First-principles data

With PBE, we obtain for PdNiSi2(010) (Pmc21) (17.8 Å thin film) a work function Φ of 4.30 eV.

Calculations on Cu substituting for Mg in MgF2 (Pa-3) (25% Cu) with PBEsol yield an average distance from the impurity site to the 6 nearest atoms of 2.053 Å and a volumetric strain based on volume per atom of 1.488 %.

With PW91, we obtain for AuBi2(111) (Fm-3m) (12.3 Å thin film) (remark: doubtful: it includes the strain energy of another functional's geometry) a specific surface energy of 0.40 J/m².

Calculations on S_N (3-fold site) in Al2InN3 (Cmc21) (substituted fraction x = 1/18) with PBE yield a unit-cell parameter a of 9.935 Å, a lattice parameter b of 5.735 Å, a unit-cell parameter c of 5.340 Å, an average distance from the impurity site to the 3 nearest atoms of 2.274 Å and a volumetric strain based on volume per atom of 4.216 %.

Calculations on a (11-20) slab of MgGeN2 (magnesium germanium nitride) (P3m1) (9.6 Å thin film) with PBEsol yield an average nearest-neighbor distance of 1.856 Å, a z_max − z_min of the slab's atomic positions of 8.547 Å and a minimum nearest-neighbour distance of 1.730 Å.

With PBE+D3(BJ), we obtain for AlGa3SeS3 (P3m1) a unit-cell parameter a of 3.635 Å, a unit-cell parameter c of 15.71 Å, a crystal density of 3.798 g/cm³, an average nearest-neighbor distance of 2.377 Å and an average distance d_avg from Al to the 4 nearest atoms of 2.374 Å.

Calculations on Hg_Ga (site 6 of 6) in Ga3PSb2 (P3m1) (16.7% Hg-doped) with PBE yield a unit-cell parameter a of 4.252 Å, a unit-cell parameter c of 21.19 Å, an average distance from the impurity site to the 4 nearest atoms of 2.594 Å and a volumetric strain based on volume per atom of 2.960 %.

With PBE+D3(BJ), we obtain for Mg2Sb3 (P-3m1) a calculated band gap Eg of 0.00 eV.